Calculated properties

| formula | system | functional | remark | shortest Ga–C bond length [Å] | longest Ga–C bond [Å] | Ga–O bond length to the surface [Å] | z − z(top heavy atom of the adsorbate-free surface) [Å] |
|---|---|---|---|---|---|---|---|
| HfO₂ (amorphous, 6.7 surface F per nm²) | Ga atom (bonded to 3 C, and to O of the surface) of intact adsorbed GaMe3, surface coverage 0.84 nm⁻² | r²SCAN+rVV10 | one small patch, and a learned potential made the glass; the surface is metastable, as it has a lower form | 1.94 | 2.04 | 2.12 | -1.1 |